[r2SCAN+rVV10 with HSE06 band edges] P63/mmc Dy(10-11) on Fm-3m CaO(100) (remark: this method failed a lab check: a barrier's change between two metals on one substrate; 4f levels left out): n-type Schottky barrier = 0.537 eV, p-type Schottky barrier = 4.77 eV
[HSE06 + spin-orbit coupling] InAs/Al0.5625Ga0.4375As0.4375Sb0.5625 heterojunction (substrate: InP(110)): CBM of Al0.5625Ga0.4375As0.4375Sb0.5625 relative to InAs = 1.08 eV, VBM of InAs relative to Al0.5625Ga0.4375As0.4375Sb0.5625 = -0.0401 eV, calculated band gap Eg of InAs = 0.375 eV, calculated band gap Eg of Al0.5625Ga0.4375As0.4375Sb0.5625 = 1.41 eV
[r2SCAN+rVV10] YB6(111) (Pm-3m)/BaZrO3(100) (Pm-3m) interface (remark: this method failed a lab check: work of separation): ideal work of separation (W_sep) = 1.07 J m-2
[r2SCAN+rVV10 with HSE06 band edges] Gd2BiO2(103) (I4/mmm) contact on MgO(100) (Fm-3m) (remark: this method failed a lab check: a barrier's change between two metals on one substrate; 4f levels left out): n-type Schottky barrier = 3.07 eV, p-type Schottky barrier = 3.62 eV
[r2SCAN+rVV10 with HSE06 band edges] Ag(100) (Fm-3m) contact on GaF3(11-20) (R-3c), fit 3 (remark: this method failed a lab check: a barrier's change between two metals on one substrate): n-type Schottky barrier = 0.236 eV, p-type Schottky barrier = 7.53 eV
[DFT (r2SCAN)] PtGe on Si(111): γ_int = 0.0775 J m-2
[r2SCAN+rVV10 with HSE06 band edges] Au(100) (Fm-3m) contact on SrTiO3(100) (Pm-3m) (remark: this method failed a lab check: a barrier's change between two metals on one substrate): n-type Schottky barrier = 0.566 eV, p-type Schottky barrier = 2.77 eV
[r2SCAN+rVV10] TaS2(0001) (P6_3/mmc)/GaN(0001)B (P6_3mc) interface, fit 3: closest atomic contact across the interface = 2.59 Å, interface dipole = 0.790 eV
[r2SCAN+rVV10] KMgF3(100) (Pm-3m)/Ba3TiS5(001) (I4/mcm) interface: ideal work of separation (W_sep) = 0.609 J m-2, closest atomic contact across the interface = 2.38 Å, interface dipole = -0.415 eV
[HSE06 + spin-orbit coupling] In0.5Ga0.5As0.0625Sb0.9375/In0.3125Al0.6875As0.5625Sb0.4375 on In0.125Al0.875Sb(001): CBM of In0.3125Al0.6875As0.5625Sb0.4375 relative to In0.5Ga0.5As0.0625Sb0.9375 = 0.293 eV, VBM of In0.5Ga0.5As0.0625Sb0.9375 relative to In0.3125Al0.6875As0.5625Sb0.4375 = 0.462 eV, calculated band gap Eg of In0.5Ga0.5As0.0625Sb0.9375 = 0.239 eV, calculated band gap Eg of In0.3125Al0.6875As0.5625Sb0.4375 = 0.995 eV
[r2SCAN+rVV10] BiOI(001) (P4/nmm)/ZrSe3(001) (P2_1/m) interface: ideal work of separation (W_sep) = 0.243 J m-2, closest atomic contact across the interface = 3.83 Å, interface dipole = 0.0365 eV
[r2SCAN+rVV10 with HSE06 band edges] Ni3Sn4(100) (C2/m) contact on GaN(10-10) (P6_3mc) (remark: this method failed a lab check: a barrier's change between two metals on one substrate): n-type Schottky barrier = 1.46 eV, p-type Schottky barrier = 1.73 eV
[r2SCAN+rVV10] CaSe(100) (Fm-3m)/AlInAs2(001) (P-4m2) [zincblende (100)] interface: ideal work of separation (W_sep) = 0.821 J m-2, closest atomic contact across the interface = 3.04 Å, interface dipole = -1.14 eV
[r2SCAN+rVV10 with HSE06 band edges] BaTe(100) (Fm-3m)/Sr3SiO5(100) (P4/ncc) heterointerface: VBM of BaTe relative to Sr3SiO5 = 2.21 eV, CBM of BaTe relative to Sr3SiO5 = -1.36 eV
[r2SCAN+rVV10] InN(11-20) (P6_3mc)/YCuO2(11-20) (P6_3/mmc) interface, fit 2: ideal work of separation (W_sep) = 1.55 J m-2, closest atomic contact across the interface = 2.14 Å, interface dipole = 1.44 eV
[r2SCAN+rVV10] P63/mmc Ta2AlC(0001) on I4/mmm Tb2O2Te(102) (remark: this method failed a lab check: work of separation): ideal work of separation (W_sep) = 1.53 J m-2